formula	theory	energy barrier for the surface reaction from the adsorbed initial state [eV]	TS energy vs. gas-phase reactant [eV]
surface reaction BHCl₂_ads → BHCl_ads + Cl_ads on single-crystal Rh(211)	RPBE//rev-vdW-DF2	0.17	-0.93